crystal & symmetry & system & method & remark & result \\
\hline
α-cristobalite SiO2(101) with 4.9 single silanols per nm² & - & reaction O-BH2* + H2O → O-BH(OH)* + H2 (co-reactant's ligand exchange; following O-H* + BH3 → O-BH2* + H2; the grafted B is bonded to one O of the surface), 1.63 nm² cell & HSE06-D3(BJ)//r²SCAN+rVV10 & - & lowest unoccupied level of the slab (after the step, with any gaseous product gone, relative to vacuum) -1.02 eV \\
Ta (tantalum) & Im-3m & vacancy-assisted Li migration, replacing tantalum, with a tantalum-site vacancy as its partner & DFT (r2SCAN) & not checked against measurements & migration barrier (in all three dimensions) 0.90 eV; top of the highest hop in which the guest moves (above the lowest guest-vacancy pair) 0.42 eV; solute-vacancy binding energy (positive if they attract) 0.27 eV \\
single F atom inserted into amorphous Ta50N32O18 & - & single periodic cell, energetically preferred site, surrounded by Ta at 2.05 Å, Ta at 2.08 Å, O at 2.69 Å, static energies without ZPE & PBEsol on rescaled r²SCAN geometries & not checked against measurements; a site's energy may be too low, if the glass itself settled; a cell of the glass isn't fully settled; a most stable site has a host atom moved to another place, and a lower one may have been missed; a learned potential made the glass & solution energy at the most stable site (per atom, from F2 gas) -4.30 eV \\
amorphous In-Ga-Zn oxide (In:Ga:Zn = 5:1:3) & - & In atom (bonded to 6 O at 2.13 to 2.49 Å), defect-free, quenched sample 5 & r²SCAN with semicore states & such values missed their lab check, which had only other elements; a learned potential made the glass & quadrupole coupling C_Q of ¹¹⁵In 141 MHz \\
SiH2F adsorbate on Pt(111) & - & - & rev-vdW-DF2 & - & shortest bond from adsorbate Si to surface Pt 2.31 Å; F-Si bond length within the adsorbate 1.62 Å; Si-H bond length within the adsorbate 1.49 Å \\
amorphous In-Ga-Zn oxide (In:Ga:Zn = 2:3:1) & - & Ga atom (bonded to 5 O at 1.85 to 2.32 Å), defect-free, quenched sample 4 & LAK on r²SCAN geometries & such values missed their lab check; a learned potential made the glass & quadrupole coupling C_Q of ⁷¹Ga 21.5 MHz \\
H_i near the a-HfO2/a-Al2O3 interface & - & site in a-HfO2 at 5.8 Å from interface no. 1, bound to 1 O in the +1 state and to 3 Hf in the -1 state & HISS & one site in one model; shallow levels aren't counted; its depth differs with its charge & stable charge with the Fermi level at the VBM of amorphous HfO2 1 e; stable charge with the Fermi level at the CBM of amorphous HfO2 -1 e \\
ZrN (zirconium nitride) & Fm-3m & fully relaxed (111)[1-10] shear deformation & DFT-PBEsol & the same calculation in r2SCAN missed its lab check & ideal shear strength (first peak of the true stress) 31.0 GPa \\
the aqueous cleavage of the Si-O bond of SiF3-OAl(OH)2(H2O) (a cluster model of a silicate of Al) by water & - & 3 further explicit waters, in pure water, associative path & PBE0-D3(BJ)/SMD//B3LYP-D4 & this method missed its lab check; the change with temperature is unreliable; the metal has fewer neighbors than in many solids, so may react far more easily than its film; the metal may hold too few waters; forms with a further bridge, which can be much lower, were left out & log10 of the Eyring rate per bond in s⁻¹ (80 °C, in pure water) 6.1; log10 of the Eyring rate per bond in s⁻¹ (160 °C, in pure water) 7.4 \\
elementary step CH3OH* → CH3* + OH* over Mo(110) at a (Cp) precoverage of 2.3 per nm² & - & slab area 1.75 × 10⁻¹⁴ cm² per cell & harmonic transition-state theory on rev-vdW-DF2 & this method missed its lab check on clean surfaces' barriers & log10 of the forward rate constant in s⁻¹ (200 °C) 4.6; log10 of the forward rate constant in s⁻¹ (300 °C) 6.3; log10 of the forward rate constant in s⁻¹ (400 °C) 7.5; log10 of the backward rate constant in s⁻¹ (300 °C, per site at unit coverages) -11.1 \\
reaction IrCl(CO)3* → IrCl(CO)2* + CO* on Si-terminated IrSi(011) (axes b < a < c) precovered with 7.6 Cl per nm² & - & slab area 1.57 × 10⁻¹⁴ cm² per cell & rev-vdW-DF2 & the layer rearranges into a higher form than its reference, and a lower one may exist & Ir-C distance in the transition state (breaking bond) 2.54 Å; magnitude of the transition state's imaginary frequency (rigid slab) 91 cm-1; net Bader charge on the adsorbate in the transition state -0.85 e; zero-point correction to the forward barrier 0.00 eV \\
amorphous Ta2O5 with an areal OH density of 4.7 groups/nm² & - & reaction O-Zr(NEtMe)3* + H2O → O-Zr(NEtMe)2(OH)* + HNEtMe (co-reactant's ligand exchange; following O-H* + Zr(NEtMe)4 → O-Zr(NEtMe)3* + HNEtMe; the grafted Zr is bonded to one O and one OH of the surface), slab model with a 1.27 nm² lateral cell & HSE06-D3(BJ)//r²SCAN+rVV10 & r2SCAN+rVV10 missed its lab check on barriers; a barrierless path may exist; a higher saddle may lie on the way; a lower path may exist; one patch of a glass that a learned potential made; other bonds change too; the saddle covers only a later part of the step; the saddle covers only part of the step & reverse barrier (from the adsorbed products) 0.16 eV \\